Calculated properties

* LaYNi4In2 (P-6m2): PET-OMat-S (machine-learned potential) frequency of the lowest Γ-point optical mode (negative values denote imaginary frequencies) 71.85 cm-1
* GeSi₄C₄Sn (I-4, tetragonal), ε_[001] = +0.75%, uniaxial: DFT-PBEsol frequency of the lowest Γ-point optical mode (negative values denote imaginary frequencies) 170.2 cm-1, average lattice thermal conductivity at room temperature 73.67 W m-1 K-1, lattice contribution to the thermal conductivity normal to the c axis at room temperature 73.58 W m-1 K-1, κ_L,c(300 K) 73.85 W m-1 K-1, average lattice thermal conductivity of the isotopically pure crystal at room temperature 81.64 W m-1 K-1